Computed values

Ni2WAl (Pm-3m)
functional: r2SCAN
remark: the magnetic order is undecided
net magnetic moment μ: 0.1 Bohr magnetons per atom

CaLa2Fe3Ru3Ge6 (I-4m2, #119), u: 5.3, j: 0.66, double counting: fixed, bands: r2scan, kelvin: 600
functional: r²SCAN+DMFT at 600 K with U = 5.3 eV, J = 0.66 eV and a fixed double counting
percentage of magnetic-ion-derived states at the poorer edge of the DMFT gap E_g, reported as 0 if E_g is zero or set by a wide band: 0.00 %

Nb3Mn3ZnSi2(120) (Pnma, #62)
functional: r2SCAN
specific surface energy: 2.1 J/m2

Sr2LaTaO6 (P21, #4)
functional: HSE06
computed direct band gap: 5.97 eV
computed band gap including spin-orbit coupling: 5.76 eV